Calculated properties

optPBE-vdW predicts that a (1 0 1)-oriented GaSc2Sn3 surface in I4_1/amd, No. 141 (8.2 Å thick film) has a work function of 3.87 eV.
r2SCAN predicts that a (1 1 0)-oriented BiGaHf2Pt2 surface in I-42d, No. 122 (4.5 Å thick film) has a work function of 4.09 eV.
PBEsol gives the (010) surface of Ca6Zn5Ga in Cmmm (7.6 Å film) a work function of 3.13 eV.
HSE06 gives a (100) slab of GeS3Sc4 (~8 Å thick, outermost Sc replaced by In) a work function of 3.68 eV.